DFT results

HfPdGa2 (space group P4/mmm, No. 123) was studied in HSE06, where its frequency of the lowest Γ-point optical mode (negative values denote imaginary frequencies) equals 95.23 1/cm.

HP-Bi2O3 (space group P31c, No. 159) (+1.6% biaxial strain in the (10-10) plane, other dimensions held) was studied in r²SCAN, where its frequency of the lowest Γ-point optical mode (negative values denote imaginary frequencies) equals -31.46 1/cm, its mean high-frequency relative permittivity equals 6.143 and its direction-averaged n(0) equals 2.478. In experiments on unstrained Bi2O3 (cubic), the refractive index is 2.42 (at 589 nm).

Within r²SCAN, HfPdZn2 (space group P4/mmm, No. 123) is found to have a frequency of the lowest Γ-point optical mode (negative values denote imaginary frequencies) of 83.51 1/cm.

Within PET-OMat-S (machine-learned potential), Sc2Co3Al (space group R-3m, No. 166) is found to have a frequency of the lowest Γ-point optical mode (negative values denote imaginary frequencies) of 84.56 1/cm.

Within PET-OMat-S (machine-learned potential), SrSn3Se4 (space group Cmmm, No. 65) is found to have a frequency of the lowest Γ-point optical mode (negative values denote imaginary frequencies) of -60.20 1/cm.

Zr2VMoGa2 (space group P-4m2, No. 115) was studied in GGA-PBEsol, where its frequency of the lowest Γ-point optical mode (negative values denote imaginary frequencies) equals 113.1 1/cm.

Within GGA-PBEsol, MgTe (space group F-43m) (+1% uniaxial strain along [001]) is found to have a frequency of the lowest Γ-point optical mode (negative values denote imaginary frequencies) of 237.1 1/cm, a mean high-frequency relative permittivity of 5.584, a direction-averaged n(0) of 2.363 and a refractive index difference ne − no of 0.005.

Within SevenNet-l3i5 (machine-learned potential), MgHfCuZn (space group F-43m, No. 216) is found to have a frequency of the lowest Γ-point optical mode (negative values denote imaginary frequencies) of 118.9 1/cm.

Within GGA-PBEsol, WC-type ZrTe is found to have a frequency of the lowest Γ-point optical mode (negative values denote imaginary frequencies) of 207.8 1/cm.

Within HSE06+D3(BJ), ZrPtSe2Te2 (space group P3m1) is found to have a frequency of the lowest Γ-point optical mode (negative values denote imaginary frequencies) of 40.33 1/cm.

Zr3Cu (space group P4/mmm, No. 123) was studied in r²SCAN, where its frequency of the lowest Γ-point optical mode (negative values denote imaginary frequencies) equals 102.2 1/cm, its electron-phonon coupling strength λ equals 0.462 and its electron mean free path at 300 K equals 3.924 nm.

Within GGA-PBEsol, AgSbS (space group C2/m, No. 12) (at 6 GPa) is found to have a frequency of the lowest Γ-point optical mode (negative values denote imaginary frequencies) of 52.25 1/cm.

MgScNO (space group P4/mmm, No. 123) (at 10 GPa) was studied in GGA-PBEsol, where its frequency of the lowest Γ-point optical mode (negative values denote imaginary frequencies) equals 262.1 1/cm, its orientation-averaged phonon thermal conductivity at 300 K equals 39.44 W/m-K, its lattice thermal conductivity κ⊥ (normal to c) at 300 K equals 40.43 W/m-K, its lattice thermal conductivity in the c direction at 300 K equals 37.45 W/m-K and its orientation-averaged phonon thermal conductivity at 300 K for isotopically pure material equals 41.48 W/m-K.

Within HSE06, Ti2Cr (space group Cmcm, No. 63) (at 4 GPa) is found to have a frequency of the lowest Γ-point optical mode (negative values denote imaginary frequencies) of 105.3 1/cm.

Zn3TeN4 (space group I-42m, No. 121) was studied in LDA, where its frequency of the lowest Γ-point optical mode (negative values denote imaginary frequencies) equals 138.9 1/cm.

Hf6NiAl2 (space group P-62m) was studied in r²SCAN, where its frequency of the lowest Γ-point optical mode (negative values denote imaginary frequencies) equals 95.00 1/cm.